formula  symmetry  case  method  remark  log10 of the vacancies per host atom needed to trap half of the O (100 °C)  log10 of the vacancies per host atom needed to trap half of the O (400 °C)  log10 of the vacancies per host atom needed to trap half of the O (800 °C)
niobium diboride  P6/mmm, No. 191  O trapped at a vacancy of Nb  r2SCAN+rVV10 on rescaled r2SCAN geometries  not checked against measurements; the real crystal is probably full of vacancies, unlike this ideal one  -18.4  -10.6  -7.0